First-principles data

Compound, Case, Functional, "Relaxation volume (charge +2, Fermi level at the valence band top) [Å³]", "Relaxation volume (charge +2, Fermi level at the conduction band bottom) [Å³]", "Slope of the formation energy with tensile biaxial strain in the (001) plane (charge +2, Fermi level at the valence band top) [meV/%]", "Slope of the formation energy with tensile strain under uniaxial stress along [110] (charge +2, Fermi level at the valence band top) [meV/%]"
diamond cubic elemental silicon, "Pd on a lattice site, ground-state structure at each charge state q", HSE06, -0.3, -6.0, 2, 1